DFT results

reaction RuCp(CO)* → Ru(Cp)* + CO* on Ru(0001)
functional: optB88-vdW//rev-vdW-DF2
remark: the same calculation in rev-vdW-DF2 missed its lab check
activation energy (Ea) relative to the adsorbed reactant state: 0.20 eV

slab model of the monoclinic HfO2 (110) surface (P21/c, free-standing, 8 cation layers), HCl adsorbed on both faces, 1 per 38 Å² on each
functional: r2SCAN+rVV10
remark: not checked against measurements
surface stress f along the 5.25 Å cell axis (f > 0 for tension): -1.01 N/m
in-plane surface stress normal to the 5.25 Å lattice vector (positive = tensile): 0.80 N/m
shear surface stress abs(f12) (axis 1 along the 5.25 Å lattice vector): 0.12 N/m

(001)-oriented monoclinic HfO2 between two (111)-oriented TiN electrodes, model's 62 O atoms bonded to four Hf in the monoclinic HfO2(001) in a stack
functional: PBEsol on r2SCAN geometries
remark: atoms' shifts narrowly missed their lab check; one small model of the interface; the shift's zero is unsure by a few tenths of an eV
average initial-state O 1s BE shift vs. the mean BE in m-HfO2(001) at 3–5.5 Å from the metal: 0.18 eV
min ΔE_init(O 1s) relative to the mean binding energy 3–5.5 Å from the metal in monoclinic HfO2(001): -0.20 eV
maximum initial-state O 1s core-level shift relative to the mean line in monoclinic HfO2(001) at 3 to 5.5 Å from the metal: 0.65 eV

clean W(110) surface, reaction HfCp(OMe)3 → HfC8H12O3* + H* + H* (in which further bonds part too; HfCp(OMe)3 = (cyclopentadienyl)trimethoxohafnium), cell footprint 1.13 nm², gas pressure set to 10 Pa
functional: transition-state theory on rev-vdW-DF2//r2SCAN+rVV10
remark: this method missed its lab check on sticking probabilities; other bonds change too; with estimated vibrations
common logarithm of the net per-site reaction rate in s⁻¹ at 150 °C, competition from other reactions ignored: 4.1
common logarithm of the net per-site reaction rate in s⁻¹ at 250 °C, competition from other reactions ignored: 4.1
common logarithm of the net per-site reaction rate in s⁻¹ at 350 °C, competition from other reactions ignored: 4.1
common logarithm of the net per-site reaction rate in s⁻¹ at 450 °C, competition from other reactions ignored: 4.0

(100) surface of Si0.5Ge0.5 whose dimers each carry OH on silicon and H on germanium, on alternate sides of the row, etch step (*Ge)(*GeH)(*Si)Si(OH) + HF(g) + HF(g) → (*GeH)(*Si)SiF(OH) + *GeH + HF(g) (HF breaking the Si-Ge back bond, with a second HF as the proton's relay), Si site with initial bond lengths Si–O 1.66 Å, Si–Si 2.36 Å, Si–Ge 2.39 and 2.47 Å, cleavage of the 2.39 Å bond, 1.22 nm² surface cell
functional: r2SCAN+rVV10
remark: this method missed its lab check on barriers; one random arrangement of the alloy
intrinsic activation barrier (referenced to the adsorbed reactants): 1.67 eV
ΔETS vs. isolated reactants: 0.20 eV
activation energy of the reverse reaction starting from the adsorbed products: 1.42 eV

clean NiAl(110), surface Ni atom (bonded to 6 Al and 4 Ni, and to As of the adsorbate; level with the adsorbate-free surface's top heavy atom) beside intact adsorbed AsH3, coverage = 1.08/nm2
functional: PBEsol ΔSCF on r2SCAN+rVV10 geometries
remark: its lab check passed, but had no case like this; at best metastable, as a reacted form is lower
EB(Ni 2p3/2) (EF = 0, calibrated to one experimental line): 852.94 eV
Ni 2p3/2 binding energy shift relative to the substrate peak: 0.07 eV

H⁻ + CH2ClCHCl⁺ ion-pair channel of gas-phase CH2ClCH2Cl under electron impact, parent molecule: 1,2-dichloroethane
functional: ωB97M-V//ωB97X-D3(BJ)
remark: not checked against measurements
thermochemical onset at 0 K: 11.44 eV

polar orthorhombic (Pca21) HfO2 with In on 6.25% of the cation sites and compensating vacancies on 1.56% of the O sites, (111) film, -2% biaxial strain, Hf30In2O63 SQS cell, single domain, axis 1 = long axis, axis 3 ∥ P (fluorite reference)
functional: LDA
remark: not checked against measurements
elastic stiffness C11: 445 GPa
elastic stiffness C22: 418 GPa
elastic stiffness C33: 409 GPa
elastic stiffness C23: 153 GPa
elastic stiffness C13: 156 GPa
elastic stiffness C12: 194 GPa

carbon (space group Fd-3m), substitutional Ti (Ti_C), spin-1/2 center with net charge -1 and nearly D2d geometry
functional: r2SCAN on HSE06 geometries
net unpaired spin on all carbon atoms combined: 0.35 electrons
net unpaired spin on all titanium atoms combined: 0.66 electrons

Σ17 [1-10] symmetric tilt grain boundary on the (223) plane of rocksalt HfN
functional: r²SCAN
remark: a lower structure may exist; may depend on the cell's size
largest interstitial void radius, measured to the nearest nucleus: 2.29 angstrom

the Σ33 (441)[1-10] symmetric tilt grain boundary in fcc Al
functional: r²SCAN
remark: not checked against measurements
work of separation of the interface: 1.62 J/m2

vanadium aluminium carbide (space group P63/mmc), Si diffusing by the vacancy mechanism, on the Al sublattice, in a pair with one Al vacancy
functional: RPBE on r2SCAN geometries
remark: not checked against measurements
binding energy of the solute–vacancy pair (positive values mean binding): 0.18 eV